* hexafluoroacetylacetone (enol) adsorbed on a free sheet of graphene, coverage 0.77 per nm², intact: r2SCAN+rVV10 (remark: not checked against measurements) ΔE_ads (negative means binding) -0.63 eV
* CH2 adsorbed on β-Si3N4(0001) with 6.0 NH2 and 6.0 NH per nm², coverage 0.67 per nm², intact: ωB97M-V//r2SCAN+rVV10 (remark: not checked against measurements; at best metastable, as a reacted form is lower in r2SCAN+rVV10) ΔE_ads (negative means binding) -1.87 eV
* tBuNH2 adsorbed on Ru(0001), with a quarter layer of O in hcp hollows (2×2), molecularly adsorbed at 0.99 per nm²: rev-vdW-DF2 (remark: not checked against measurements) ΔE_ads (negative means binding) -1.57 eV
* IrH(PF3)4 adsorbed on Si-terminated IrSi(011) (axes b < a < c): rev-vdW-DF2 (remark: this method missed its lab check) binding energy to the surface (negative if bound) -0.95 eV, formation energy (reference phases: Ir(s), HF(g), PH3(g), H2(g)) -8.55 eV
* COS adsorbed on α-cristobalite SiO2(101) with 2.4 OSiMe3 and 2.4 OH per nm², coverage 0.61 per nm², intact: r2SCAN+rVV10 (remark: not checked against measurements; one of several forms of this termination; at best metastable, as a reacted form is lower in r2SCAN+rVV10) ΔE_ads (negative means binding) -0.34 eV
* adsorbed O3 on an isolated S-deficient MoS2 monolayer, one out of every 16 upper-face S atoms being absent, molecularly adsorbed at 0.72 per nm²: RPBE-D3//r2SCAN+rVV10 (remark: not checked against measurements; at best metastable, as a reacted form is lower in r2SCAN+rVV10) ΔE_ads (negative means binding) -1.36 eV
* adsorbed H2 on Mo(321) with preadsorbed C at 7.2 atoms/nm², slab area 1.11 × 10⁻¹⁴ cm² per cell: r2SCAN+rVV10//rev-vdW-DF2 (remark: the same calculation in rev-vdW-DF2 missed its lab check on clean surfaces; the surface itself rearranges) binding energy to the surface (negative if bound) -0.60 eV
* Ir(EtCp)(cod) adsorbed on Ir(111) precovered with 5.0 O per nm², 1.61 nm² cell, cod: 1,5-cyclooctadiene: rev-vdW-DF2 (remark: this method missed its lab check on clean surfaces) binding energy to the surface (negative if bound) -1.52 eV, change in adsorption energy relative to the clean surface (positive = weaker binding) -0.18 eV
* SiH4 adsorbed on GaAs(100)-(2×2), ending in As-S pairs, molecularly adsorbed at 0.78 per nm²: HSE06-D3//r2SCAN+rVV10 (remark: not checked against measurements) ΔE_ads (negative means binding) -0.41 eV
* CF2 adsorption on Si(100)-2×1 with a single Cl on each atom of every dimer, molecularly adsorbed at 0.85 per nm²: r2SCAN+rVV10 (remark: not checked against measurements; at best metastable, as a reacted form is lower in r2SCAN+rVV10) ΔE_ads (negative means binding) -0.14 eV
* Ni(Me-amd)2 adsorbed on Ni(111), Me-amd: N,N'-dimethylacetamidinate: optB88-vdW//rev-vdW-DF2 (remark: the same calculation in rev-vdW-DF2 missed its lab check) binding energy to the surface (negative if bound) -3.37 eV, formation energy (reference phases: Ni(s), CH4(g), NH3(g), H2(g)) 6.84 eV
* atomic H adsorbed on bare Ge(111), with adatoms and rest atoms (2×2), θ = 0.60 nm⁻²: HSE06-D3//r2SCAN+rVV10 (remark: the same calculation in r2SCAN+rVV10 missed its lab check; the gap nearly closes, so it's sensitive to the cell and method) ΔE_ads (negative means binding) -2.66 eV, adsorption energy per half H2 molecule consumed, free H2 as reference -0.40 eV